Crystal; Space group; Theory; Volume [Å³ per atom]
Cd4S3Se; Amm2, #38; PET-OMat-S (machine-learned potential); 27.1